MACE-MPA-0 (machine-learned potential) run on beta-Fe2PO5, +1% biaxial strain in the (001) plane finished: strain energy per atom = 1.621 meV per atom, average in-plane stress (tensile positive) = 2.192 GPa
MACE-MPA-0 (machine-learned potential) run on BeZnSTe (Cm), -1.6% biaxial strain in the (001) plane finished: strain energy per atom = 3.144 meV per atom, average in-plane stress (tensile positive) = -1.501 GPa